Calculated properties

1. adsorbed SiH$_3$ on clean TiN(100), molecular adsorption, coverage 0.86 nm⁻²: rev-vdW-DF2 (remark: the same calculation in r2SCAN+rVV10 missed its lab check; the program warned about an electronic state) adsorption energy (negative if bound) -2.03 eV
2. Cu(111) with one atom added on the surface, reaction Cu(acac)* + Hacac(g) → Cu(acac)2* + 0.5 H2(g) at the added Cu atom (originally bonded to 3 Cu), 1.37 nm² surface cell: RPBE//r2SCAN+rVV10 (remark: not checked against measurements; crowded by its periodic images) reaction energy of the ligand's uptake 1.51 eV
3. wurtzite GaN with Zn on 25% of the cation sites and Ti on 25% of the cation sites, stress-free, one quasi-random Ga24Zn12Ti12N48 cell, uniform polarization reversal through the layered hexagonal structure: DFT-LDA (remark: not checked against measurements) switching barrier 213.5 meV per formula unit, energy of the reversed state relative to the start, with the dopants left in place 8.7 meV per formula unit, spontaneous polarization (half the charge switched along c) 130.0 μC/cm²
4. B at the coincidence heterointerface of Rh(111) on Si-terminated 3C-SiC(111), one solute per 0.75 nm² of interface, lattice-matched at 4:3 surface cells with a 30° twist, mismatch strain of 0.7% and 0.7% taken up by SiC: DFT (PBEsol) (remark: the same calculation in r2SCAN missed its lab check; an idealized interface, with no sites tried inside the SiC; a lower, rearranged form isn't counted; the conductor would break within itself first; includes a transfer of charge that parted faces wouldn't have) Rice-Wang change in the work of separation per solute atom (negative if embrittling) (solute on the SiC fracture surface) -0.42 eV
5. amorphous Al2O3 with 7.2 OH per nm², reaction C3H9Si* + H2 → C3H10Si + H* at a full inhibitor layer of hexamethyldisilazane (bound by SiMe3(NHSiMe3) + H* → SiC3H9* + SiC3H11N; 2.7 per nm²), 1.11 nm² cell, gas at 10 Pa: transition-state theory on HSE06-D3(BJ)//r2SCAN+rVV10 (remark: r2SCAN+rVV10 missed its lab check on layers' densities and losses; one patch of a glass that a learned potential made; the slab has a lower form; with estimated vibrations) log10 of the net rate per site in s⁻¹, ignoring competing reactions (150 °C) -23.8, log10 of the net rate per site in s⁻¹, ignoring competing reactions (250 °C) -18.8, log10 of the net rate per site in s⁻¹, ignoring competing reactions (350 °C) -15.4, log10 of the net rate per site in s⁻¹, ignoring competing reactions (450 °C) -12.9
6. reaction Al(CH3CH(CH3)O)(N(CH3)2)* → Al(N(CH3)2)* + CH3CH(CH3)O* on Al-terminated γ-TiAl(110): RPBE//rev-vdW-DF2 (remark: this method puts whole depositions too far uphill) reaction energy (each species adsorbed separately) 0.59 eV
7. V_O defect in the interface region of a-HfO$_2$ on a-InGaZnO$_4$, 1.5 Å into the amorphous HfO2 from interface 2, total charge 0, reaction: the O vacancy + H2 → 2 H on its cations: r2SCAN meta-GGA (remark: one path at one site in one model; the reactants have a lower arrangement; not checked against measurements) energy of the initial state relative to the neutral site alone and H2 in the gas 0.72 eV
8. the aqueous half-reaction [SeO2(OH)2] + 2 e⁻ ⇌ [SeO3]²⁻ + H2O: ωB97M-V/SMD//B3LYP-D4 with 12 explicit outer waters (remark: the method's mean absolute error on like measurements is 0.19 V; a structure keeps a stray imaginary mode; a species often fell apart among outer waters) standard reduction potential vs SHE 0.73 V
9. the gas-phase dissociative electron attachment e⁻ + RhMeF → RhMe + F⁻: B2GP-PLYP-D3(BJ)//ωB97X-D3(BJ) (remark: not checked against measurements; a ground state's spin is unsure) thermochemical threshold energy at 0 K 0.42 eV
10. amorphous InGaZnO$_4$ with a low mass density of 5.53 g cm⁻³, Zn atom (bonded to 4 O at 1.86 to 2.04 Å), quenched sample no. 8, free of defects: HSE06 on r2SCAN geometries (remark: such values missed their lab check; a learned potential made the glass) quadrupole coupling C_Q of ⁶⁷Zn -28.7 MHz
11. cubic Ru [Fm$\bar{3}$m, #225], Ir_Ru at the (111) intrinsic stacking fault: r2SCAN (VASP) (remark: not checked against measurements) segregation energy (on the site nearest the fault plane, negative if bound) 0.182 eV, segregation energy (on the lowest site near the fault, negative if bound) -0.001 eV
12. elementary step cyclo[C(CHCH$_3$)CHCHCHCH]* + O* -> cyclo[C(CHCH$_2$)CHCHCHCH]* + OH* on the Ni(111) surface: harmonic transition-state theory on RPBE//rev-vdW-DF2 log10 of the forward rate constant in s⁻¹ (200 °C, per site at unit coverages) -0.6, log10 of the forward rate constant in s⁻¹ (300 °C, per site at unit coverages) 1.8, log10 of the forward rate constant in s⁻¹ (400 °C, per site at unit coverages) 3.5, log10 of the backward rate constant in s⁻¹ (300 °C, per site at unit coverages) 3.9
13. beta-Si$_3$N$_4$, P incorporated on the N sublattice (PN), +2 charge state, on the 3-fold coordinated N site (N–Si = 1.73 Å): r2SCAN meta-GGA (remark: such values missed their lab check) initial-state N 1s binding-energy shift from the perfect crystal (one atom 1.8 Å from the defect's centre) 3.87 eV, initial-state N 1s binding-energy shift from the perfect crystal (mean over 3 atoms 2.8 Å from the defect's centre) 1.15 eV, initial-state N 1s binding-energy shift from the perfect crystal (mean over 3 atoms 3.0 Å from the defect's centre) 1.02 eV, initial-state N 1s binding-energy shift from the perfect crystal (mean over 3 atoms 3.2 Å from the defect's centre) 1.19 eV, initial-state N 1s binding-energy shift from the perfect crystal (one atom 3.3 Å from the defect's centre) 1.37 eV
14. Cl⁻ + MoCl$_2$I⁺ ion-pair channel of gas-phase MoCl$_3$I under electron impact: r2SCAN-D4//ωB97X-D3(BJ) (remark: not checked against measurements) thermochemical threshold energy at 0 K 8.61 eV
15. amorphous HfO$_2$ surface with an OH density of 6.7 nm⁻², reaction O-H* + HfCp2Me2 → O-Hf(C5H5)2Me* + CH4 (HfCp2Me2 = bis(cyclopentadienyl)dimethylhafnium) at a full inhibitor layer of butanethiol (bound by BuSH + OH* → C4H9S* + H2O; 3.3 per nm²), 1.19 nm² supercell: r2SCAN+rVV10 (remark: not checked against measurements; a surface atom is drawn up, over an unknown barrier; one patch of a glass that a learned potential made; the separated products may be too high) reaction energy (from the separated reactants to the separated products) -0.59 eV
16. antiparallel bilayer of MoSe2 in AbA BaB stacking, stacking listed bottom to top, anions in uppercase: rev-vdW-DF2 (remark: not checked against measurements; sensitive to the choice of valence shells) interlayer spacing between the facing atomic planes 3.165 Å
17. Si, Fe interstitial defect (Fe$_\text{i}$), charge +1, spin 3/2, about C3v symmetry, nucleus: Si with 4 Si at 2.35 to 2.42 Å and 1 Fe at 2.43 Å, 2.43 Å from the atom with the most spin, mean of 3 alike: HSE06 hybrid DFT net spin on the atom (in its Voronoi cell) 0.038 electrons, net s spin on the atom (in its PAW sphere) 0.001 electrons, net p spin on the atom (in its PAW sphere) 0.019 electrons, net d spin on the atom (in its PAW sphere) -0.003 electrons
18. gas-phase dissociative electron attachment e⁻ + ZrCl3(OMe) → ZrCl3⁻ + OCH3: B2GP-PLYP-D3(BJ)//ωB97X-D3(BJ) (remark: not checked against measurements; a ground state's spin is unsure; spin-contaminated) thermochemical threshold energy at 0 K 3.81 eV
19. loss of one H atom from adsorbed HCN to the surface, forming CN* and H*, on Si-terminated CoSi$_2$(111): RPBE//rev-vdW-DF2 activation barrier from the adsorbed reactant 1.23 eV, energy of the transition state relative to the gas-phase reactant 0.52 eV
20. amorphous indium gallium zinc oxide with an atomic ratio of In:Ga:Zn = 2:1:1, O atom (neighbours Zn at 2.00 Å (which has 3 O), In at 2.06 Å (5 O), In at 2.11 Å (5 O); 2.92 Å from the defect) at an O vacancy (charge 0; the missing O was bonded to 3 In and 1 Zn; nearest metals Zn at 1.8 Å, In at 1.9 Å, In at 2.1 Å, In at 2.2 Å and In at 3.6 Å): r2SCAN meta-GGA (remark: not checked against measurements; a learned potential made the glass; includes a lasting rearrangement of the glass; with the core hole its sign may differ) initial-state O 1s binding-energy shift (relative to its element's mean in the defect-free film) -0.38 eV, initial-state O 1s binding-energy shift (relative to the same atom without the defect) -0.76 eV
21. OH-terminated amorphous SiO$_2$ (4.1 OH nm⁻²), etch step (*O)SiF3 + HCOOH(g) → *OH + SiF3(OCHO)(g) (HCOOH breaking the last Si-O back bond; once the site has reacted with 2 HF), initial d(Si-F) = 1.56, 1.57, 1.57 Å and d(Si-O) = 1.60 Å at the reacting Si, 1.60 Å bond broken, cell area 1.45 nm²: RPBE//r2SCAN+rVV10 (remark: r2SCAN+rVV10 missed its lab check on barriers; a higher saddle may lie on the way; one patch of a glass that a learned potential made; one site of one small amorphous model; the saddle covers only a later part of the step; the surface is metastable, as it has a lower form) activation barrier (from the adsorbed state) 0.77 eV, transition-state energy (relative to the separated reactants) 0.86 eV
22. H⁻ + GeHF$_2$⁺ ion-pair channel of gas-phase GeH$_2$F$_2$ under electron impact: B2GP-PLYP-D3(BJ)//ωB97X-D3(BJ) (remark: not checked against measurements) thermochemical threshold energy at 0 K 11.93 eV
23. C diffusion toward the bulk at the Mo(110) surface, 1.8 C/nm², most stable site at depth ≤ 2.15 Å → most stable site at 2.15–4.3 Å depth: RPBE on rescaled rev-vdW-DF2 geometries overall barrier (without zero-point energy) 2.04 eV
24. cubic In$_3$S$_4$ [Fd$\bar{3}$m, #227], r2SCAN lattice parameters and atomic positions: HSE06 hybrid DFT ballistic conductance per area (across the (001) plane) 0.292 ×10¹⁵ S/m², ballistic conductance per area (across the (110) plane) 0.316 ×10¹⁵ S/m², ballistic conductance per area (across the (111) plane) 0.326 ×10¹⁵ S/m²